Within r2SCAN+rVV10, a single Au adatom on Cu(100) is found to have a distance to the nearest Cu atom (at its lowest site) of 2.53 Å, a height above the clean surface's outermost atom (at its lowest site) of 1.80 Å, a Bader charge (at its lowest site) of -0.40 e and a magnitude of its Hirshfeld spin moment (at its lowest site) of 0.00 μB.